Formula & Symmetry & Theory & Remark & Magnetic moment [μB/atom] \\
\hline
monoclinic GaFeNiZnO$_5$ & Pm, no. 6 & r2SCAN+U & - & 0.00 \\
hexagonal Be$_4$MoTi & P6$_3$/mmc, no. 194 & DFT-PBEsol & the magnetic order is undecided & 0.06 \\